Compound; System; Functional; Remark; Harmonic wavenumber [cm-1]; Harmonic wavenumber with D in place of H [cm-1]
α-cristobalite SiO2(101) with 4.9 single silanols per nm²; "band of the O-H stretch of hydrogen-bonded OH bonded to Si (mixed with the O-H stretch of weakly hydrogen-bonded OH bonded to Hf and Si; one mode per cell) at the reacting site after the step O-HfCl3* + Me2NNH2 → O-HfCl2(NHNMe2)* + HCl (earlier: HfCl4 binds at O-H and loses Cl as HCl), 1.6 nm² cell"; r2SCAN+rVV10; "such values missed their lab check in r2SCAN+rVV10; the product may have lower forms"; 3658; 2665